First-principles data

Ni on the Ti sublattice at the (011) twin in C54 TiSi$_2$, 0.88 solute atoms per nm², with a the shortest axis and c the longest / PBEsol + Landauer transport (remark: the same calculation in r2SCAN missed its lab check on pure metals' clean boundaries; may not be converged) / Δγ$_{GB}$ (specific resistance change from the clean GB) 0.443 fΩ m² / specific resistance (resistance × area) 1.23 fΩ m² / average electron reflection coefficient 42.9 % / Landauer–Büttiker conductance per unit area 0.3495 ×10¹⁵ S/m²
Si at the symmetric (11-23)[1-100] tilt GB in Ru (hcp), substituting for Ru, 3.63 solute atoms per nm² / PBEsol + Landauer transport (remark: the same calculation in r2SCAN missed its lab check on pure metals' clean boundaries; the solute changed the boundary's structure; may not be converged) / Δγ$_{GB}$ (specific resistance change from the clean GB) 0.172 fΩ m² / specific resistance (resistance × area) 0.820 fΩ m² / average electron reflection coefficient 58.7 % / Landauer–Büttiker conductance per unit area 0.7157 ×10¹⁵ S/m²
C at the 52.2° Σ75 (3 -4 0)/(2 -11 10) asymmetric GB in bcc Mo, lowest arrangement found, 2.69 solute atoms per nm² / LAK + Landauer transport (remark: the same calculation in r2SCAN missed its lab check on pure metals' clean boundaries) / Δγ$_{GB}$ (specific resistance change from the clean GB) 0.084 fΩ m² / specific resistance (resistance × area) 1.08 fΩ m² / average reflection probability R for electrons incident from the (3 -4 0) grain 55.5 % / average reflection probability R for electrons incident from the (2 -11 10) grain 54.8 % / Landauer–Büttiker conductance per unit area 0.5096 ×10¹⁵ S/m²
P substituting for Sc at the Σ5 (210)[001] symmetric tilt grain boundary in L12 Al3Sc, 0.89 solute atoms per nm² / PBEsol + Landauer transport (remark: the same calculation in r2SCAN missed its lab check on pure metals' clean boundaries; may not be converged) / Δγ$_{GB}$ (specific resistance change from the clean GB) 0.4 fΩ m² / specific resistance (resistance × area) 1.88 fΩ m² / average electron reflection coefficient 52.1 % / Landauer–Büttiker conductance per unit area 0.2770 ×10¹⁵ S/m²
CsCl-type RuAl bicrystal with Mn-for-Al substitution at its Σ5 (310)[001] symmetric tilt boundary, 1.18 solute atoms per nm² / PBEsol + Landauer transport (remark: the same calculation in r2SCAN missed its lab check on pure metals' clean boundaries; what a magnetic solute adds depends strongly on the functional; may not be converged) / Δγ$_{GB}$ (specific resistance change from the clean GB) -0.010 fΩ m² / specific resistance (resistance × area) 2.24 fΩ m² / average electron reflection coefficient 74.6 % / Landauer–Büttiker conductance per unit area 0.3334 ×10¹⁵ S/m²
Ag at the Σ19 (331)[1-10] symmetric tilt grain boundary in fcc Cu, substituting for Cu, 3.59 solute atoms per nm² / PBEsol + Landauer transport (remark: the same calculation in r2SCAN missed its lab check on pure metals' clean boundaries; may not be converged) / Δγ$_{GB}$ (specific resistance change from the clean GB) 0.054 fΩ m² / specific resistance (resistance × area) 0.306 fΩ m² / average electron reflection coefficient 26.2 % / Landauer–Büttiker conductance per unit area 0.8546 ×10¹⁵ S/m²
Σ3 (111) symmetric tilt grain boundary about the [1-10] axis in CsCl-type NiAl, with Co substituting for Al, 1.76 solute atoms per nm² / PBEsol + Landauer transport (remark: the same calculation in r2SCAN missed its lab check on pure metals' clean boundaries; what a magnetic solute adds depends strongly on the functional; may not be converged) / Δγ$_{GB}$ (specific resistance change from the clean GB) 0.381 fΩ m² / specific resistance (resistance × area) 1.06 fΩ m² / average electron reflection coefficient 53.5 % / Landauer–Büttiker conductance per unit area 0.5042 ×10¹⁵ S/m²
Al at the Σ9 (221)[1-10] symmetric tilt grain boundary in fcc Ir, substituting for Ir, 2.25 solute atoms per nm² / PBEsol with spin–orbit coupling + Landauer transport (remark: the same calculation in r2SCAN missed its lab check on pure metals' clean boundaries; may not be converged) / Δγ$_{GB}$ (specific resistance change from the clean GB) 0.173 fΩ m² / specific resistance (resistance × area) 0.845 fΩ m² / average electron reflection coefficient 61.3 % / Landauer–Büttiker conductance per unit area 0.7252 ×10¹⁵ S/m²
fcc Rh Σ9 (221)[1-10] symmetrical tilt grain boundary containing N, interstitial, 4.62 solute atoms per nm² / r²SCAN + Landauer transport (remark: this method missed its lab check on pure metals' clean boundaries; may not be converged) / Δγ$_{GB}$ (specific resistance change from the clean GB) 0.141 fΩ m² / specific resistance (resistance × area) 0.546 fΩ m² / average electron reflection coefficient 55.2 % / Landauer–Büttiker conductance per unit area 1.012 ×10¹⁵ S/m²
N at the 52.2° Σ75 (3 -4 0)/(2 -11 10) asymmetric GB in bcc W, lowest arrangement found, 2.66 solute atoms per nm² / r²SCAN + Landauer transport (remark: this method missed its lab check on pure metals' clean boundaries) / Δγ$_{GB}$ (specific resistance change from the clean GB) 0.11 fΩ m² / specific resistance (resistance × area) 1.74 fΩ m² / average reflection probability R for electrons incident from the (3 -4 0) grain 58.4 % / average reflection probability R for electrons incident from the (2 -11 10) grain 58.8 % / Landauer–Büttiker conductance per unit area 0.3374 ×10¹⁵ S/m²